Simulation summary

When a La10Si8O3(10-10) [P6/mmm] contact to SrNb2O6(101) [P21/c] is calculated with r2SCAN+rVV10 with HSE06 band edges (remark: this method failed a lab check: a barrier's change between two metals on one substrate), the electron Schottky barrier is 0.19 eV and the hole Schottky barrier is 4.32 eV.

We ran r2SCAN+rVV10 with HSE06 band edges on a Co2FeAl(100) [Fm-3m] contact to CsBr(100) [Pm-3m] (remark: this method failed a lab check: a barrier's change between two metals on one substrate) and found that its electron Schottky barrier is 1.73 eV and its hole Schottky barrier is 3.84 eV.

We ran r2SCAN with hybrid band edges on the a-La0.6Mg0.4O1.3/GaN interface (remark: a learned potential made the glass; this method failed a lab check: barrier for electrons) and found that its electron barrier height is 1.521 eV.

When a MgY contact on 6H-SiC(0001) is calculated with r2SCAN with HSE06 band edges (remark: this method failed its lab check), the electron Schottky barrier is 0.78 eV and the hole Schottky barrier is 2.13 eV.